Crystal, Symmetry, Functional, Formation energy per atom [eV per atom]
ZrPtSe2S2, "R-3m, rhombohedral", r2SCAN+rVV10, -1.11
K3NbS4, I-43m, r2SCAN, -1.43
barium protactinium oxide (BaPa2O6), "P-62m, hexagonal", r2SCAN, -3.38
TcI2Cl2, "P2/c, monoclinic", r2SCAN, -0.60